PBEsol gives the (100) surface of MgHg4Te5 (I-4m2) (9.2 Å film) a surface energy per unit area of 0.21 J m⁻². r2SCAN+rVV10 gives a (001)-oriented NiCu surface (C2/m, No. 12) (4.2 Å slab) a work function of 4.73 eV. PBE predicts that YLuSi₂O₇ (C2, No. 5) has a cell volume per atom of 13.0 A^3/atom. HSE06 gives GeSb2Se4 (R3m) (remark: doubtful: the step to a band edge, which was taken from another method's bands, may not hold here) a calculated minimum direct band gap of 0.330 eV.